First-principles data

At the r²SCAN level, rock-salt scandium arsenide (species: H2O O2, start: crystal) shows an energy release (−ΔE) on reactive uptake of H₂O of 1.81 eV per molecule, a first-step H₂O uptake by mass of 22.5 %, an energy release (−ΔE) on reactive uptake of O₂ of 8.61 eV per molecule and a first-step O₂ uptake by mass of 20.0 %.